Computed values

* Ga4P2AsSb (Amm2), -3% uniaxial strain along [100]: r2SCAN volume 22 Å³ per atom
* Ba2RuTaO6 (P4/mmm, tetragonal), biaxial ε∥ = +3.6%, (001) plane: r2SCAN net magnetization 0.1 μB per atom
* BaCdAsF (P4/nmm): SevenNet-l3i5+D3(BJ) (machine-learned potential) formation energy -1.9 eV/atom
* AlB3N4 (Pmm2, orthorhombic), at 1 GPa: PBE0@PBE calculated band gap 5.3 eV